Computed values

crystal	symmetry	case	theory	remark	result
LaYO3	P-6m2	neutral La vacancy defect (Vac_La), 45-atom cell, chemical potentials of the pure elements	GGA-PBEsol	doubtful	energy of formation 10.32 eV
IrSn2	Fm-3m	Bi substituting for Sn, 1 in 16	PET-OMAD-S (machine-learned potential)	-	ΔE_sub 0.68 eV
Cd5SSe3Te	R3m	-	r²SCAN	-	average volume per atom 29.3 Å³ per atom
ZrO2I2	P-1	-	PBE0	-	calculated energy gap 3.98 eV